Computed values

formula; system; method; remark; result
SiHBr3 adsorbed on the Si-terminated (10-11) surface of hexagonal MoSi2; -; rev-vdW-DF2; this method missed its lab check; "adsorption energy (negative if bound) -0.51 eV; formation energy (against HBr(g), SiH4(g) and H2(g)) -2.81 eV"
reaction Rh(acac)(CO)2(g) → Rh(s) + 3/2 C2H2(g) + 4 CO(g) + 2 H2(g); acac: acetylacetonate; ωB97M(2) with measured sublimation enthalpies; the same calculation in ωB97M-V missed its lab check; reaction enthalpy at 298 K 6.01 eV
Si(100)-(2×1), with one Cl on each dimer atom; "etch step (*Si)2GeCl2 + Cl2(g) → (*Si)GeCl3 + *SiCl (Cl2 breaking the Ge-Si back bond; once the site has reacted with 1 Cl2; Ge in place of the reacting Si atom), 1.18 nm² cell"; transition-state theory on rev-vdW-DF2//r2SCAN+rVV10; "r2SCAN+rVV10 missed its lab check on barriers; a lower path may exist; includes the strain of a crowded layer"; "log10 of the rate of crossing the barrier in s⁻¹ (from the gas at 1 Torr, per free site, 25 °C) -3.9; log10 of the rate of crossing the barrier in s⁻¹ (from the gas at 1 Torr, per free site, 250 °C) -1.3; log10 of the rate of crossing the barrier in s⁻¹ (from the gas at 1 Torr, per free site, 600 °C) 0.2; log10 of the rate constant of crossing the barrier in s⁻¹ (from the adsorbed state, 25 °C) 3.2; log10 of the rate constant of crossing the barrier in s⁻¹ (from the adsorbed state, 250 °C) 6.7"
non-crystalline In–Ga–Zn oxide with [In]:[Ga]:[Zn] = 1:2:1; "Ga atom (bonded to 4 O; 3.08 Å from the defect) at interstitial H (charge -1; as a hydroxyl; nearest metals Zn at 2.3 Å, Ga at 2.4 Å, Zn at 2.9 Å, In at 2.9 Å and Ga at 3.0 Å)"; LAK on r2SCAN geometries; "such values missed their lab check; a learned potential made the glass; metals trap two of the electrons, and in HSE06 such forms are almost never as stable as charge +1; includes a lasting rearrangement of the glass"; quadrupole coupling C_Q of ⁷¹Ga -17.6 MHz
gas-phase dissociative ionization e⁻ + SnCl2(NMe2)2 → SnCl(NMe2)2 + Cl⁺ + 2 e⁻; -; r2SCAN-D4//ωB97X-D3(BJ); not checked against measurements; thermochemical threshold energy at 0 K 16.44 eV
pristine W(110); "C atom (bonded to 3 H and N; one of 8 alike) of intact adsorbed Hf(NMe2)4, surface coverage 0.88 nm⁻²"; r2SCAN ΔSCF on r2SCAN+rVV10 geometries; "not checked against measurements; at best metastable, as a reacted form is lower"; initial-state part of the C 1s shift (relative to C bonded to 3 H and N in gaseous Hf(NMe2)4, after adding the adsorbate-free surface's work function) 1.87 eV
(110)-stacked superlattice of perovskite-structured SrTiO3 and LaAlO3; period of 2 + 2 cation planes, relaxed to zero stress, P2/m symmetry, axes apc ≤ bpc; PBEsol; not checked against measurements; "lattice constant a 3.833 Å; lattice constant b 3.836 Å; lattice constant c 3.838 Å; volume per formula unit 56.43 Å³; mean bond angle at the anions that join octahedra 168.8 degrees; largest deviation of a cell angle from 90° 0.1 degrees"
gas-phase ion-pair formation e⁻ + SnH2Me → SnH2⁺ (as loosely held pieces) + CH3⁻ + e⁻; -; B2GP-PLYP-D3(BJ)//ωB97X-D3(BJ); not checked against measurements; thermochemical threshold energy at 0 K 9.34 eV
monoclinic ZrO2 of space group P21/c doped with La (3.12% of cation sites) and Gd (3.12% of cation sites), compensated by vacancies on 1.56% of O sites; zero stress, one Zr30LaGdO63 special quasirandom structure (SQS); r2SCAN+rVV10; -; "effective coordination number of La 5.8; mean bond length of La 2.366 Å; effective coordination number of Zr 6.6; mean bond length of Zr 2.141 Å; effective coordination number of Gd 6.8; mean bond length of Gd 2.286 Å"
an extra Zn atom in amorphous MgAl2O4; mean over cells' lowest sites; PBEsol on r2SCAN geometries; "not checked against measurements; a learned potential made the glass"; transition level above valence band (+2/0) 2.50 eV
β-phase Ga2O3 (C2/m) doped on O sites to Cl/(Cl + O) = 1.67 at.% (9.5×10²⁰ Cl atoms/cm³); periodic array of neutral dopants, site beside 3 Ga (1 of them tetrahedral), at the undoped r2SCAN lattice, no spin-orbit coupling; LAK on r2SCAN geometries; the same calculation in HSE06 missed its lab check; calculated change in the band gap on doping (between the host-like band edges) 0.012 eV
Ru(0001), with a quarter layer of O in hcp hollows (2×2); "surface Ru atom (bonded to 9 Ru, and to I of the adsorbate; 1.2 Å below the adsorbate-free surface's top heavy atom; one of 5 alike) beside reacted TiI4 (split into ITi (on O and Ru) and 3 × I (on Ru)), coverage 0.99 per nm²"; PBEsol ΔSCF on r2SCAN+rVV10 geometries; "its lab check passed, but had no case like this; other products may be lower"; "core-level Ru 3d5/2 binding energy (from the Fermi level, calibrated to one measured line) 279.71 eV; core-level Ru 3d5/2 binding-energy shift (relative to the substrate's own line) -0.28 eV"